Task: estimate the DD-PBE0 on HSE06 geometries result for a Zn–vacancy defect pair (Zn_Al–Va_N) in 2H-AlN (charge +1, spin 1/2, about Cs symmetry, nucleus: Al with 4 N at 1.88 to 1.91 Å, 2.99 Å from the atom with the most spin, mean of 2 alike).
Answer: quadrupole coupling eQVzz/h of ²⁷Al -2.87 MHz and net spin on the atom (in its Voronoi cell) 0.003 electrons

Task: estimate the PBEsol on HSE06 geometries result for a N–Zn defect pair (N_O–Zn_Al) in alpha-Al2O3 (charge 0, spin 1, about C1 symmetry, nucleus: Al with 5 O at 1.84 to 1.97 Å and 1 N at 1.90 Å, 1.9 Å from the atom with the most spin).
Answer: quadrupole coupling eQVzz/h of ²⁷Al -5.26 MHz and net spin on the atom (in its Voronoi cell) -0.002 electrons